We ran GW (G0W0@r2SCAN) on trigonal Cd6S3SeTe2 (P3m1, No. 156) and found that its calculated electronic band gap is 0.8 eV.

When monoclinic Ti6C5 (C2/m, No. 12) is calculated with LAK, the average DOS within approximately ±0.4 eV of the Fermi level is 0.267 states/eV per atom.